DFT results

| compound | space group | system | theory | remark | result |
|---|---|---|---|---|---|
| RuNiSi4 | P4/mmm | - | WC | - | density of states within about 0.2 eV of the Fermi level 0.352 states/eV per atom |
| Al3Cr | No. 221 | - | GGA-PBEsol | - | density of states within about 0.2 eV of the Fermi level 0.381 states/eV per atom; mean Fermi velocity 5.572 10⁵ m/s; spin polarisation near the Fermi level -3.27 %; largest spin moment on one atom 2.439 μB |
| S2Se2VW | No. 156 | - | PBE+D3(BJ) | - | density of states within about 0.2 eV of the Fermi level 0.246 states/eV per atom; spin polarisation near the Fermi level -44.27 %; largest spin moment on one atom 0.737 μB |
| Al5CuNbTi | No. 123 | biaxially strained by +2% in the (001) plane | r²SCAN | - | density of states within about 0.2 eV of the Fermi level 0.766 states/eV per atom; energy relative to the unstrained cell 10.22 meV/atom; mean in-plane stress, positive in tension 5.167 GPa |
| GePb | No. 216 | - | GGA-PBEsol | - | density of states within about 0.2 eV of the Fermi level 0.165 states/eV per atom; mean Fermi velocity 8.226 10⁵ m/s |
| NbOTe | - | sheet, on the lattice of NbOSe | GGA-PBE | - | density of states within about 0.2 eV of the Fermi level 1.125 states/eV per atom |
| PtS2Se2V | - | ultrathin sheet | GGA-PBE | - | density of states within about 0.2 eV of the Fermi level 0.370 states/eV per atom; spin polarisation near the Fermi level 70.99 %; largest spin moment on one atom 1.160 μB |
| FeRu | P4/mmm | - | GGA-PBEsol | doubtful | density of states within about 0.2 eV of the Fermi level 1.347 states/eV per atom; mean Fermi velocity 4.439 10⁵ m/s |
| MoRu | No. 123 | - | RPBE | - | density of states within about 0.2 eV of the Fermi level 1.113 states/eV per atom; mean Fermi velocity 5.766 10⁵ m/s |
| NTiW | No. 8 | - | GGA-PBEsol | - | density of states within about 0.2 eV of the Fermi level 0.369 states/eV per atom |
| Co7Rh3 | No. 156 | ε_biax = +2% in the (0001) plane, all other strains zero | GGA-PBEsol | - | density of states within about 0.2 eV of the Fermi level 1.121 states/eV per atom; spin polarisation near the Fermi level -24.28 %; largest spin moment on one atom 1.803 μB; mean in-plane stress, positive in tension 10.92 GPa |
| L12 AlPt3 | - | biaxially strained by -1.6% in the (001) plane | GGA-PBEsol | - | density of states within about 0.2 eV of the Fermi level 0.657 states/eV per atom; mean Fermi velocity 3.917 10⁵ m/s; energy relative to the unstrained cell 9.030 meV/atom; mean in-plane stress, positive in tension -6.191 GPa |
| Al2Si2Sr | No. 164 | biaxially strained by +3% in the (0001) plane | GGA-PBEsol | - | density of states within about 0.2 eV of the Fermi level 0.187 states/eV per atom |
| AsClCu2 | No. 99 | - | SCAN | - | density of states within about 0.2 eV of the Fermi level 0.289 states/eV per atom; mean Fermi velocity 5.460 10⁵ m/s |
| Co3Fe3Si2 | No. 160 | - | GGA-PBEsol | doubtful | density of states within about 0.2 eV of the Fermi level 0.443 states/eV per atom; spin polarisation near the Fermi level -1.40 % |
| AlPtY | No. 189 | lattice fixed to that of YPtIn | GGA-PBEsol | - | density of states within about 0.2 eV of the Fermi level 0.717 states/eV per atom |
| B2 ScPt | Pm-3m | - | GGA-PBE | - | density of states within about 0.2 eV of the Fermi level 0.629 states/eV per atom; mean Fermi velocity 6.860 10⁵ m/s |
| AgAlTe2 | P-3m1 | +3% biaxial strain in the (0001) plane, other dimensions held | GGA-PBE | doubtful | density of states within about 0.2 eV of the Fermi level 0.158 states/eV per atom |
| Au2Sr | No. 191 | - | GGA-PBE | - | density of states within about 0.2 eV of the Fermi level 0.323 states/eV per atom; mean Fermi velocity 8.113 10⁵ m/s; shear modulus (Hill average) 16.66 GPa; Young's modulus (Hill average) 45.14 GPa; elastic constant C11 99.69 GPa; elastic constant C12 76.05 GPa |
| rock salt indium phosphide | No. 225 | - | r²SCAN | - | density of states within about 0.2 eV of the Fermi level 0.492 states/eV per atom; mean Fermi velocity 7.119 10⁵ m/s; energy relative to the zinc blende structure 276.6 meV/atom |
| Pt2Si2Y | No. 129 | - | GGA-PBEsol | doubtful | density of states within about 0.2 eV of the Fermi level 0.500 states/eV per atom |
| NaTl-type CdLi | - | - | r²SCAN | - | density of states within about 0.2 eV of the Fermi level 0.322 states/eV per atom; mean Fermi velocity 10.72 10⁵ m/s |
| Bi2FeAlO6 | P4/mmm | at 4.5 GPa | optB88-vdW | - | density of states within about 0.2 eV of the Fermi level 0.326 states/eV per atom; spin polarisation near the Fermi level -60.51 % |
| L12 Ir3Ta | No. 221 | biaxially strained by +1.5% in the (001) plane | vdW-DF-C09 | - | density of states within about 0.2 eV of the Fermi level 0.383 states/eV per atom; mean Fermi velocity 6.006 10⁵ m/s; energy relative to the unstrained cell 11.85 meV/atom; mean in-plane stress, positive in tension 8.364 GPa |
| zirconium ditelluride (ZrTe2) | No. 164 | - | r2SCAN+rVV10 | - | density of states within about 0.2 eV of the Fermi level 0.208 states/eV per atom; mean Fermi velocity 4.003 10⁵ m/s |
| rutile vanadium dioxide | - | - | rSCAN | - | density of states within about 0.2 eV of the Fermi level 0.459 states/eV per atom; spin polarisation near the Fermi level 100 %; largest spin moment on one atom 1.116 μB |
| Co2CrSb2Ti | No. 160 | +0.5% [11-20] uniaxial strain | GGA-PBEsol | - | density of states within about 0.2 eV of the Fermi level 0.559 states/eV per atom; spin polarisation near the Fermi level 99.95 %; largest spin moment on one atom 2.437 μB; energy relative to the unstrained cell 0.212 meV/atom; uniaxial stress, positive in tension 0.871 GPa |
| HfO4W | No. 65 | - | LDA | - | density of states within about 0.2 eV of the Fermi level 0.759 states/eV per atom |
| PtAl4 | Ccce | - | GGA-PBE | - | density of states within about 0.2 eV of the Fermi level 0.369 states/eV per atom |
| SSeTi | No. 164 | +1.6% strain along the [11-20] axis, no transverse cell relaxation | PBE+D3(BJ) | - | density of states within about 0.2 eV of the Fermi level 0.270 states/eV per atom; energy relative to the unstrained cell 1.856 meV/atom; uniaxial stress, positive in tension 2.071 GPa |
| Bi2Cd | No. 98 | - | GGA-PBE | doubtful | density of states within about 0.2 eV of the Fermi level 0.123 states/eV per atom |
| ruthenium diboride (RuB2) | No. 70 | - | GGA-PBE | doubtful | density of states within about 0.2 eV of the Fermi level 0.090 states/eV per atom |